CdHg3Zn2S6 [Cm], neutral Hg vacancy (site 1 of 3), 36-atom cell, from the pure elements | DFT-LDA | ΔEf: 2.55 eV
Hf5Ru4Ni(1 1 0) slab [P4/mmm], 6.8 Å thick film | r2SCAN meta-GGA | work function Φ: 4.35 eV
ordered GaTe0.5Se0.5 [P63mc], nanosheet, layer count 2 | r2SCAN+D3(BJ) | cleavage energy: 0.27 J m⁻²
CdZn2S2Te [P3m1] | HSE06 hybrid DFT | calculated VBM–CBM gap: 1.17 eV